An ordered monolayer of the sulfonic acid C10H5F17O3S (R-SO3H → RSO3* + H*, R = 1H,1H,2H,2H-perfluorodecyl, H* on a surface anion) on bare monoclinic WO3(001) (1.84 molecules per nm², 1 per cell) was studied in BEEF-vdW on rev-vdW-DF2 geometries (remark: this kind of calculation missed its lab check; such changes were mostly too negative; protons moved, so the layer isn't quite the equation's product), where its WF shift vs. uncoated substrate (flat-band vacuum-level step) equals -0.66 eV.